Formula  Space group  Case  Functional  Remark  Result
Mg-Au-Zn compound Mg5Au3Zn  P6_3/mcm, no. 193  -  DFT (r2SCAN)  -  V_zz(Au) -9.05 ×10²¹ V/m²; electric field gradient asymmetry η at the gold nucleus 0.94; unsigned quadrupole coupling constant (QCC) of Au 120 MHz; highest nuclear quadrupole resonance frequency of gold 68.0 MHz
Ta-V-Pt compound TaVPt2  Cmmm, no. 65  -  DFT (r2SCAN)  -  V_zz(Pt) -13.5 ×10²¹ V/m²; electric field gradient asymmetry η at the platinum nucleus 0.40
Sc-Ga-Sn compound Sc8GaSn2  C2/m, no. 12  -  DFT (r2SCAN)  -  Weiss temperature 43 K
LaMnC2  Cc  -  r²SCAN with spin–orbit coupling  -  orbital moment μ_L of La with magnetisation parallel to [2 0 −1] -0.009 Bohr magnetons; orbital moment μ_L of Mn with magnetisation parallel to [2 0 −1] 0.009 Bohr magnetons; orbital moment μ_L of La for spins parallel to [1 0 0.95] -0.006 Bohr magnetons; orbital moment μ_L of Mn for spins parallel to [1 0 0.95] 0.008 Bohr magnetons
Y2AuB2  Cmmm  -  DFT (r2SCAN)  -  V_zz(Au) 4.20 ×10²¹ V/m²; electric field gradient asymmetry η at the gold nucleus 0.64; unsigned quadrupole coupling constant (QCC) of Au 55.5 MHz; highest nuclear quadrupole resonance frequency of gold 29.6 MHz
K6OBr3  R-3c, no. 167  -  r²SCAN+rVV10  -  total magnetic moment per atom 0.00 μ_B/atom
Mn-Ni-Ir compound MnNi4Ir  Cmmm, no. 65  -  DFT (r2SCAN)  -  unsigned quadrupole coupling constant (QCC) of Ir 146 MHz; highest nuclear quadrupole resonance frequency of iridium 75.6 MHz
HgCu2GeTe2Se2  C2, no. 5  -  r²SCAN+rVV10  -  Cu RMS displacement per axis at 0 K 0.053 Å; Hg RMS displacement per axis at 0 K 0.044 Å; Ge RMS displacement per axis at 0 K 0.043 Å; Te RMS displacement per axis at 0 K 0.040 Å; Se RMS displacement per axis at 0 K 0.044 Å
Mn-Pd-Au-Zn compound MnPdAuZn  I-4m2, no. 119  -  DFT (r2SCAN)  -  V_zz(Pd) 0.84 ×10²¹ V/m²
BaLaAuSe2S  Cmcm  -  HSE06 with spin–orbit coupling  -  undoped Seebeck coefficient at 900 K -226 μV K⁻¹
HgCu2GeSe2S2  C2, no. 5  -  DFT (r2SCAN)  -  unsigned quadrupole coupling constant (QCC) of Hg 92.5 MHz; highest nuclear quadrupole resonance frequency of mercury 46.3 MHz
K4Ce3AgS8 (potassium cerium silver sulfide)  R-3m, no. 166  -  r²SCAN+rVV10  -  average QTAIM charge of K 0.80 e; average QTAIM charge of Ag 0.50 e; average QTAIM charge of Ce 1.96 e; average QTAIM charge of S -1.20 e
K2NaNp2O7  Cmc21  -  DFT (r2SCAN)  -  atomic volume 16.5 Å³/atom
NbIrP (niobium iridium phosphide)  Pnma, no. 62  -  DFT (r2SCAN)  -  unsigned quadrupole coupling constant (QCC) of Ir 84.2 MHz; highest nuclear quadrupole resonance frequency of iridium 44.5 MHz
Ba2BiSbO6  R-3  interstitial H, in the growth that favours it most  r²SCAN with HSE06 band edges  -  midgap formation energy 1.02 eV
amorphous Sb24Te76  -  -  r²SCAN+rVV10  -  mean coordination number ⟨r⟩ 2.395; mean bond length ⟨d⟩ 2.847 Å
Pd4Cu  I4/mmm  -  r²SCAN with spin–orbit coupling  -  orbital moment μ_L of Cu with magnetisation parallel to [110] 0.002 Bohr magnetons
Ir2BaAsP  I4mm, no. 107  -  DFT (r2SCAN)  -  unsigned quadrupole coupling constant (QCC) of Ir 113 MHz; highest nuclear quadrupole resonance frequency of iridium 60.1 MHz
Ti2Pt2Au  P4/mbm  197Au Mössbauer spectrum  DFT (r2SCAN)  -  Au quadrupole splitting 1.95 mm/s; V_zz(Au) 18.4 ×10²¹ V/m²; electric field gradient asymmetry η at the gold nucleus 0.00
K4Nb8SiO34P4  P-4m2, no. 115  substitutional tungsten impurity at the niobium site (W_Nb), Wyckoff 4j, (x, y, z) = (0.31, 0, 0.3), defect E_f minimized over growth conditions  r²SCAN with HSE06 band edges  further charges may be stable; By its imaginary polar vibration the perfect crystal would distort at 0 K, and these numbers are for the undistorted form  formation energy at the VBM for charge state +1 -2.84 eV
beta-GaNaO2  -  substitutional manganese impurity at the gallium site (Mn_Ga), defect formation energy minimized over growth conditions  r²SCAN with HSE06 band edges  -  formation energy at the VBM for charge state +1 -1.18 eV; formation energy at the VBM for charge state 0 1.25 eV
Li4SrP2 (lithium strontium phosphide)  R-3m, no. 166  missing strontium atom (v_Sr), defect formation energy minimized over growth conditions  r²SCAN with HSE06 band edges  further charges may be stable  formation energy at the VBM for charge state +3 2.78 eV
Sc-Mg-Au compound ScMg8Au6  R-3, no. 148  197Au Mössbauer effect  DFT (r2SCAN)  -  Au quadrupole splitting -1.18 mm/s; V_zz(Au) -10.9 ×10²¹ V/m²; electric field gradient asymmetry η at the gold nucleus 0.33
BiFe2InO6 (bismuth iron indium oxide)  R3, no. 146  -  r²SCAN+U  -  rms displacement of Bi along c at 298 K 0.075 Å; Bi RMS displacement ⊥ c at 298 K 0.078 Å; rms displacement of Fe along c at 298 K 0.071 Å; Fe RMS displacement ⊥ c at 298 K 0.068 Å; rms displacement of In along c at 298 K 0.072 Å; In RMS displacement ⊥ c at 298 K 0.066 Å
Cr-Rh-Pt compound CrRh4Pt4  I4/mmm, no. 139  -  r²SCAN with spin–orbit coupling  -  Rh orbital magnetic moment (spin quantization axis along c) 0.038 Bohr magnetons; Pt orbital magnetic moment (spin quantization axis along c) 0.049 Bohr magnetons; orbital magnetic moment of rhodium with spins along the a axis 0.047 Bohr magnetons; orbital magnetic moment of platinum with spins along the a axis 0.039 Bohr magnetons
ZnSn0.375Si0.625As2  I-42d  random alloy  hybrid DFT (HSE06)  -  calculated E_g bowing factor 0.48 eV
Na4RuH6  R-3c  at 300 K  DFT (r2SCAN)  -  median MFP of heat-carrying phonons 16 nm; median heat-carrier lifetime 5.7 ps
skutterudite Os4CeAs12  -  189Os Mössbauer effect  DFT (r2SCAN)  -  electric quadrupole interaction parameter eQV_zz for osmium 10.83 mm/s; V_zz(Os) 15.2 ×10²¹ V/m²; electric field gradient asymmetry η at the osmium nucleus 0.00
Ti-Ta-Ir compound Ti2Ta8Ir  C2/m, no. 12  -  DFT (r2SCAN)  -  V_zz(Ir) 3.67 ×10²¹ V/m²; electric field gradient asymmetry η at the iridium nucleus 0.25
Bi4GeTe7  P-3m1  -  HSE06 with spin–orbit coupling  -  undoped Seebeck coefficient at 600 K 17 μV K⁻¹; undoped Seebeck coefficient at 900 K 10 μV K⁻¹
GaZnON  Pca2_1, no. 29  substitutional sulfur impurity at the nitrogen site (S_N), in equilibrium with the competing phases the host would decompose into  r²SCAN with HSE06 band edges  -  midgap formation energy 0.82 eV
Ir-Cu compound IrCu5  C2/m, no. 12  -  DFT (r2SCAN)  -  V_zz(Ir) 4.96 ×10²¹ V/m²; electric field gradient asymmetry η at the iridium nucleus 0.39; unsigned quadrupole coupling constant (QCC) of Ir 97.8 MHz; highest nuclear quadrupole resonance frequency of iridium 50.1 MHz